Calculated properties

Crystal; Symmetry; System; Functional; Remark; Result
Nb₂CSb; P6₃/mmc, No. 194; lattice parameters set to Nb₂CAs values; PBEsol; -; minimum optical phonon frequency ω_min at the Γ point (imaginary modes negative) 125.1 cm-1
PbHF; F-43m; -; PBEsol; -; minimum optical phonon frequency ω_min at the Γ point (imaginary modes negative) 116.6 cm-1
Li₃As; P6₃/mmc, No. 194; -; PBEsol; -; "minimum optical phonon frequency ω_min at the Γ point (imaginary modes negative) 83.58 cm-1; ε∞ (isotropic average) 7.591"
Ni₃Co; R3̄m, No. 166; -; PET-OMat-S (machine-learned potential); -; minimum optical phonon frequency ω_min at the Γ point (imaginary modes negative) 105.6 cm-1
Y₃C₂Br; P3̄m1, No. 164; biaxial ε∥ = +1.5%, (0001) plane; optB88-vdW; -; minimum optical phonon frequency ω_min at the Γ point (imaginary modes negative) -25.94 cm-1
rhombohedral double perovskite BiBa₂SbO₆; -; biaxial ε∥ = -0.8%, (101̄0) plane; PBEsol; -; minimum optical phonon frequency ω_min at the Γ point (imaginary modes negative) 51.33 cm-1
CdAl2; P-3m1; -; LDA; -; minimum optical phonon frequency ω_min at the Γ point (imaginary modes negative) 58.83 cm-1
GaInPAs; Pmm2, No. 25; biaxial ε∥ = -1.5%, (001) plane; PBE; -; minimum optical phonon frequency ω_min at the Γ point (imaginary modes negative) 64.83 cm-1
CdMgAs₂O₇; C2, No. 5; -; MACE-MPA-0 (machine-learned potential); -; minimum optical phonon frequency ω_min at the Γ point (imaginary modes negative) -64.47 cm-1
ordered Sc₀.₇₅In₀.₂₅N; Pmmm, No. 47; [100]–[010] shear strain: +4.5%; PBE; -; minimum optical phonon frequency ω_min at the Γ point (imaginary modes negative) 118.4 cm-1
trigonal Se; -; -; PBE+D3+SOC; doubtful: it relaxed to a cell whose proportions differ from the given one's by over 8%; minimum optical phonon frequency ω_min at the Γ point (imaginary modes negative) 118.2 cm-1
Ba3ZrSn2O9; P4/mmm; -; SevenNet-0 (machine-learned potential); -; minimum optical phonon frequency ω_min at the Γ point (imaginary modes negative) 69.66 cm-1
ordered MoS₁.₅Se₀.₅; P3m1, No. 156; [112̄0]–[0001] shear strain: +1.2%; GFN1-xTB (tight binding); doubtful: it relaxed to a cell whose proportions differ from the given one's by over 8%; minimum optical phonon frequency ω_min at the Γ point (imaginary modes negative) 20.01 cm-1
GaYN₂; R3̄m, No. 166; -; PET-OMAD-S+D3(BJ) (machine-learned potential); -; minimum optical phonon frequency ω_min at the Γ point (imaginary modes negative) 106.5 cm-1
Fe₂LaCaO₆; Fm3̄m, No. 225; -; PBE; -; minimum optical phonon frequency ω_min at the Γ point (imaginary modes negative) -158.4 cm-1
CuPt-ordered GaP₀.₅As₀.₅; -; -; PBE+D3(BJ); -; minimum optical phonon frequency ω_min at the Γ point (imaginary modes negative) 69.60 cm-1